DFT results

Formula & Method & Remark & Optical dielectric constant & Static dielectric constant (electronic + ionic) \\
\hline
amorphous Hf57La23Sr11Si9 oxide & r2SCAN+rVV10 & a learned potential made the glass & 3.98 & 19.6 \\
non-crystalline Ta-Si-Hf-O (cation ratio Ta:Si:Hf = 58:25:17) & r2SCAN+rVV10 & a learned potential made the glass & 3.50 & 12.9 \\
amorphous Hf85Sc15 oxynitride with 50% N & r2SCAN+rVV10 & a learned potential made the glass & 6.07 & 25.5 \\
non-crystalline Si$_{34}$Zr$_{5.1}$O$_{26.2}$N$_{34.7}$ & r2SCAN+rVV10 & a learned potential made the glass & 3.69 & 8.60 \\